Calculations on InBi2 in P6/mmm with SevenNet-0 (machine-learned potential) yield a heat of formation of 0.01 eV atom⁻¹. With optB88-vdW, we obtain for ZrTi2S in Cmcm (remark: doubtful: it includes the strain energy of another functional's geometry) a heat of formation of -0.96 eV atom⁻¹. With PBEsol, we obtain for Cu9ScY2 in R-3m a heat of formation of -0.16 eV atom⁻¹. Calculations on SnGa6Ag in Cmmm (Cmmm atomic arrangement) with BEEF-vdW (remark: doubtful: it includes the strain energy of another functional's geometry) yield a heat of formation of 0.07 eV atom⁻¹. With BEEF-vdW, we obtain for Sn2Pb2SSe3 in P4mm a heat of formation of -0.53 eV atom⁻¹. Calculations on Hf3Ta2NbN6 in P3m1 with r2SCAN yield a heat of formation of -1.60 eV atom⁻¹. Calculations on Al4AgCuNi6 in I4/mmm with PBEsol yield a heat of formation of -0.42 eV atom⁻¹. With r2SCAN-L, we obtain for CoYGeSi in Cmcm (remark: doubtful: it includes the strain energy of another functional's geometry) a heat of formation of -0.70 eV atom⁻¹. Calculations on Sn2Ge5Se7 in R-3m with PBEsol yield a heat of formation of -0.29 eV atom⁻¹. With PBEsol, we obtain for Al3BiTe2 in I4/mmm a heat of formation of -0.11 eV atom⁻¹. With MACE-MPA-0 (machine-learned potential), we obtain for Ni2CoNb3Si3 in P3m1 a heat of formation of -0.15 eV atom⁻¹. With PET-MAD-S 1.6 (machine-learned potential), we obtain for Cd2Hg2S2TeSe in P4/mmm a heat of formation of -0.30 eV atom⁻¹.